At the HSE06-D3(BJ)//r2SCAN+rVV10 level, the reaction O-H* + O-Ge(OH)3* → (O)2Ge(OH)2* + H2O (condensation; following O-H* + GeCl4 → O-GeCl3* + HCl and then O-GeCl3* + H2O → O-GeCl2(OH)* + HCl and then O-GeCl2(OH)* + H2O → O-GeCl(OH)2* + HCl and then O-GeCl(OH)2* + H2O → O-Ge(OH)3* + HCl; the grafted Ge is bonded to one O of the surface) on amorphous SiO₂ with a surface OH density of 4.1 nm⁻² (1.45 nm² cell) (remark: one patch of a glass that a learned potential made) shows a calculated gap between the highest occupied and lowest unoccupied levels of the unreacted thin slab (surface states included) of 7.04 eV, a top of the slab's occupied states referenced to vacuum before the step of -9.00 eV, a lowest unoccupied orbital energy of the unreacted slab on the vacuum scale of -1.96 eV, a calculated E_LUMO − E_HOMO of the thin slab in the TS configuration (surface states counted) of 7.24 eV, a calculated band gap of the thin slab after the reaction step (surface states included, any gas-phase product removed) of 7.38 eV and a slab HOMO energy vs. vacuum after reaction (any gas-phase product removed) of -9.23 eV.